HSE06+D3(BJ) predicts that a (0 0 1)-oriented NaCl-type caesium iodide surface (15.6 Å thick film) has a calculated lowest direct bandgap of 4.821 eV. When bulk CsI (Pm-3m) is measured, the band gap is 6.2 eV.
r2SCAN+rVV10 gives CaZn2As2 in P-3m1 a calculated lowest direct bandgap of 0.769 eV.
HSE06 hybrid DFT gives a (0 0 1)-oriented TiGeO₄ surface in I4₁/a, #88 (5.1 Å thick film) a calculated lowest direct bandgap of 4.488 eV.
DFT-LDA predicts that beta-dilithium sulfate in P2₁/c, #14 has a calculated lowest direct bandgap of 6.075 eV.